[DFT-r2SCAN] tetragonal MnFe₂PdNi₂ (P4mm), (1 1 0) facet, d_slab = 3.7 Å: work function Φ = 4.55 eV